First-principles data

PBE0-D3(BJ)//ωB97X-D3(BJ) gives gaseous Ni(PF3)2 (name: bis(trifluorophosphine)nickel) (remark: not checked against measurements) an E(neutral) − E(anion) with both at the neutral equilibrium geometry of 0.67 eV.

HSE06 gives a Ru interstitial (Ru$_{i}$) in m-hafnium oxide (spin state with total moment 1 μB for defect charge +3 and 2 μB for defect charge +2) (remark: the spin is unsure) a mass-weighted structural difference ΔQ = (Σ m$_i$ ΔR_i²)^½ between charge states +3 and +2 of 4.06 amu^½ Å and a maximum atomic displacement between charge states +3 and +2 of 0.48 Å.

HSE06+D3(BJ) + transition-state theory with a kT/h prefactor predicts that a regular Al-Sn bond near the interface of amorphous Al2O3 on SnO(001) (0.7 Å into the SnO from interface 1, total charge 0, reaction: Al-Sn + H2O → Al-OH + H-Sn) (remark: one path at one site in one model; an end point may not be fully relaxed; the reactants have a lower arrangement; not checked against measurements) has a log10 of the ZPE-corrected forward rate constant in s⁻¹ at 125 °C of -9.4 and a log10 of the ZPE-corrected forward rate constant in s⁻¹ at 400 °C of 0.0.

scalar-relativistic Hartree-Fock predicts that an isolated pair of neutral He and W atoms (lowest electronic state found, relative to the separate atoms) (remark: not checked against measurements) has an interaction energy ΔE$_{int}$ at 0.1 Å of 9149.4 eV, an interaction energy ΔE$_{int}$ at 0.125 Å of 6257.9 eV, an interaction energy ΔE$_{int}$ at 0.15 Å of 4475.9 eV, an interaction energy ΔE$_{int}$ at 0.2 Å of 2481.7 eV, an interaction energy ΔE$_{int}$ at 0.25 Å of 1503.7 eV and an interaction energy ΔE$_{int}$ at 0.3 Å of 981.0 eV.

ωB97M-V//ωB97X-D3(BJ) predicts that the gas-phase Si(OCH$_3$)$_4$···AlH$_3$ adduct formed prior to ligand exchange to SiH(OCH$_3$)$_3$ and AlH$_2$(CH$_3$O) (S = 0) (remark: not checked against measurements) has an enthalpy at 298 K with respect to the infinitely separated reactants of -95.4 kJ/mol.

r²SCAN predicts that Si substituting for Ni at the Σ5 (310)[001] symmetric tilt grain boundary in CsCl-type NiAl (substituting for Ni 2.0 Å from the boundary plane, one solute atom per 0.78 nm²) (remark: not checked against measurements) has a solute binding energy relative to a substitutional site in bulk NiAl, negative if bound of -0.36 eV.

rev-vdW-DF2 gives an ordered monolayer of the phosphonic acid C10H6F17O3P (R-PO(OH)2 → RPO3H* + H*, R = 1H,1H,2H,2H-perfluorodecyl, H* on a surface anion) on pristine Cu$_2$O(111) (molecules packed at 1.61 per nm², 1 to a cell) (remark: not checked against measurements; a non-stoichiometric surface may be more stable; protons moved, so the layer isn't quite the equation's product; includes a rearrangement of the surface) a grafting energy per molecule from the vapour onto the ungrafted surface (favourable when negative) of -2.73 eV and a SAM formation energy per area vs the unfunctionalized surface and gas-phase precursor (favorable when negative) of -4.4 eV/nm².

G₀W₀@r2SCAN + r2SCAN+rVV10 relaxation energies predicts that a N interstitial (N$_{i}$) in 2H-molybdenum diselenide (remark: a lower state may be missing; not converged with the cell's size; not checked against measurements) has an acceptor ionization energy (0/−) of 0.68 eV.